We ran PBEsol on BaSrHfSnO6 (No. 85) (remark: doubtful: it includes the strain energy of another functional's geometry) and found that its formation enthalpy is -2.87 eV per atom.
We ran WC on ScRuFe2O6 (No. 146) (remark: doubtful: it includes the strain energy of another functional's geometry) and found that its formation enthalpy is -1.85 eV per atom.
When Sn2SSe3 (No. 156) is calculated with r2SCAN+D3(BJ), the formation enthalpy is -0.47 eV per atom.
When La2Pt2GaAs (Imm2) is calculated with PBEsol, the formation enthalpy is -1.14 eV per atom.
We ran PET-OMAD-S (machine-learned potential) on V2Nb3CN4 (No. 71) and found that its formation enthalpy is -1.06 eV per atom.
We ran LDA on TaNbC2 (No. 187) and found that its formation enthalpy is -0.22 eV per atom.
We ran PBEsol on Co2PtMn (No. 47) (remark: not the ground state) and found that its formation enthalpy is 0.02 eV per atom.
When RhCuAl2 (No. 123) is calculated with PBEsol, the formation enthalpy is -0.64 eV per atom.
We ran MACE-MPA-0 (machine-learned potential) on RbScCuN2 (No. 115) and found that its formation enthalpy is -0.43 eV per atom.
We ran PBE on RuNi2Ga (No. 225) and found that its formation enthalpy is 0.00 eV per atom.
When c-hafnium oxide is calculated with LDA (remark: doubtful: it includes the strain energy of another functional's geometry), the formation enthalpy is -3.92 eV per atom. As measured, HfO2 (phase not stated) has a formation enthalpy of -271.1 kcal/mol (298 K).
When MgSn2ZnO4 (P4/nmm) is calculated with SevenNet-l3i5 (machine-learned potential) (remark: doubtful: it includes the strain energy of another functional's geometry), the formation enthalpy is -1.46 eV per atom.
When Al2Pb (No. 164) is calculated with PET-MAD-S 1.6 (machine-learned potential), the formation enthalpy is 0.31 eV per atom.
We ran PET-MAD-S 1.6+D3(BJ) (machine-learned potential) on InGa7As8 (No. 156) and found that its formation enthalpy is -0.41 eV per atom.
We ran PBE on SrPb3S2Se2 (No. 166) and found that its formation enthalpy is -0.91 eV per atom.
We ran revPBE on TaNbW2 (C2/m) (C2/m order with 44% unlike pairs) (remark: doubtful: it includes the strain energy of another functional's geometry) and found that its formation enthalpy is -0.04 eV per atom.